Q: What does hybrid DFT (HSE06) give for one extra H2O molecule (intact or dissociated into two OH groups) in amorphous In-Ga-Zn-O (In:Ga:Zn = 2:3:1) (at a site beside a void where it rests at charge 0 as two hydroxyls, with O bonded to In at 2.09 Å, In at 2.21 Å, and O bonded to Zn at 1.94 Å, In at 2.14 Å, Fermi level at the conduction band minimum, against water vapour) (remark: a learned potential made the glass; not checked against measurements, and a related check on crystals missed; without dispersion; one site in one model)?
A: The energy required to form the defect in charge state 0 is -0.72 eV.

Task: estimate the DFT (r2SCAN) result for O-vacancy defect in a-In-Ga-Zn-O of metal composition In:Ga:Zn = 5:1:6 (atomic) (mean over sites, E$_F$ = E$_{CBM}$, vs. ½O$_2$) (remark: a learned potential made the glass; not checked against measurements; some of its traps are shallow in r2SCAN, and may ionise in a larger cell).
Answer: energy required to form the defect in charge state 0 3.39 eV

Task: estimate the RPBE//rev-vdW-DF2 result for SiHBr2 adsorbed on Si-terminated ZrSi2(021) (axes c < a < b) (remark: the same calculation in rev-vdW-DF2 missed its lab check).
Answer: reaction energy to form it from the gases HBr, SiH$_4$ and H$_2$ -1.82 eV

Q: What does r2SCAN+rVV10//rev-vdW-DF2 give for AlCl2 adsorbed on the W (110) facet (remark: the same calculation in rev-vdW-DF2 missed its lab check; a pose with a barely broken bond is lower; some starts fell apart, so it may be short-lived)?
A: The formation energy relative to Al(s), HCl(g) and H$_2$(g) is -4.05 eV.